Simulation summary

H interstitial in 10:1:1 (In:Ga:Zn) amorphous In-Ga-Zn oxide, 177-atom sample no. 1 by HISS + transition-state theory with r²SCAN prefactors (remark: a learned potential made the glass; the activation energy is too high, to judge by measurements; the highest saddle's energy is only estimated) → log10 D (cm²/s) at 100 °C, q = +1 -24.6, log10 D (cm²/s) at 200 °C, q = +1 -19.7, log10 D (cm²/s) at 300 °C, q = +1 -16.4, log10 D (cm²/s) at 400 °C, q = +1 -14.1
H_i in low-density a-InGaZnO₄ (ρ = 5.24 g/cm³), 168-atom sample no. 6 by r²SCAN + transition-state theory (remark: a learned potential made the glass; the activation energy is too high, to judge by measurements) → log10 D (cm²/s) at 100 °C, q = +1 -21.3, log10 D (cm²/s) at 200 °C, q = +1 -17.1, log10 D (cm²/s) at 300 °C, q = +1 -14.3, log10 D (cm²/s) at 400 °C, q = +1 -12.4